DFT results

Calculations on the etch step (*O)SiF3 + HF(g) → *OH + SiF4(g) (HF breaking the last Si-O back bond, with a neighbouring group of the surface as the proton's relay; once the site has reacted with 2 HF) on amorphous SiO2 with 1.4 free OH per nm² (at the Si that starts bonded to F at 1.56, F at 1.57, F at 1.58 and O at 1.59 Å, whose 1.59 Å bond breaks, 1.45 nm² cell) with HSE06-D3(BJ)//r2SCAN+rVV10 (remark: one patch of a glass that a learned potential made; one site of one small amorphous model; the surface is metastable, as it has a lower form) yield a calculated E_g of the thin slab before reaction, surface states included of 6.79 eV, an E_HOMO (slab, before reaction, vs. vacuum) of -8.91 eV, a lowest unoccupied level of the slab relative to the vacuum level before reaction of -2.13 eV, a calculated thin-slab E_gap incl. surface states after reaction and desorption of any volatile product of 6.78 eV, an E_HOMO − E_vac of the slab (after the step, any gaseous product desorbed) of -8.42 eV and a lowest unoccupied energy level of the slab relative to vacuum after the reaction step and removal of any gaseous product of -1.63 eV.